crystal, space group, functional, theoretical smallest valence-to-conduction band separation at the same k-point [eV], theoretical band gap with SOC [eV]
Ba₃MgTaNbO₉, "P3m1, #156", HSE06, 4.73, 4.49